Simulation summary

Q: What does r2SCAN give for orthorhombic La2Mg4RuAg in Amm2?
A: The Im ε_inter at ħω = 0.5 eV is 75, the Im ε_inter at ħω = 0.75 eV is 45, the Im ε_inter at ħω = 1 eV is 30, the Im ε_inter at ħω = 1.25 eV is 25, the Im ε_inter at ħω = 1.5 eV is 23 and the Im ε_inter at ħω = 2 eV is 17.

Q: What does r2SCAN+U give for NiPd3O6 in Cmmm?
A: The bulk modulus B0 is 204 GPa.